Simulation summary

Task: estimate the DFT-r2SCAN result for In2Pt2CdMg (P-4m2) ((001) in-plane biaxial strain of -1%).
Answer: lowest optical phonon frequency at Γ (imaginary shown as negative) 76.08 cm-1

Task: estimate the PBE0 result for Zn2CdHgTe4 (P-4m2).
Answer: computed Eg 1.98 eV

Task: estimate the DFT-r2SCAN result for SnInLa2 (P4/mmm).
Answer: volume 30.6 Å^3/atom

Q: What does DFT-PBEsol give for Ga2HgSe2Te2 (C2)?
A: The Debye temperature derived from elastic moduli is 187.4 K.

Task: estimate the MACE-MPA-0 (machine-learned potential) result for NiNaCl3 (R-3).
Answer: K0 31 GPa

Task: estimate the DFT-PBEsol result for CuNa2TlO2 (I4mm).
Answer: volume 16.1 Å^3/atom

Task: estimate the DFT-HSE06 result for LaAu2Al (R-3m).
Answer: Debye temperature derived from elastic moduli 185.2 K

Q: What does DFT-HSE06 give for TlMgCl3 (Pm-3m)?
A: The lattice constant a is 4.995 angstrom, the density is 4.463 g/cc and the nearest-neighbor distance averaged over all atoms is 2.705 angstrom.

Task: estimate the DFT-HSE06 result for BiLi4Cs2Sb (Pmm2).
Answer: computed lowest direct bandgap 1.104 eV

Task: estimate the rSCAN result for GaAlTa8Ge2 (P422) (remark: doubtful: it includes the strain energy of another functional's geometry).
Answer: formation energy -0.31 eV atom⁻¹

Task: estimate the DFT-r2SCAN result for AlAgSe2 (P-4m2) ((001) in-plane biaxial strain of -1.5%).
Answer: lowest optical phonon frequency at Γ (imaginary shown as negative) 46.75 cm-1, direction-averaged lattice contribution to the thermal conductivity at 300 K 1.521 W/(m K), lattice thermal conductivity perpendicular to the c axis at 300 K 1.832 W/(m K), lattice thermal conductivity κL along c at 300 K 0.898 W/(m K) and κl,avg (300 K, no isotope scattering) 1.528 W/(m K)

Q: What does WC give for Sc2RuPd (P4/mmm) (on the lattice of Sc2RuNi) (remark: doubtful)?
A: The average band velocity magnitude at EF is 4.764 10⁵ m/s.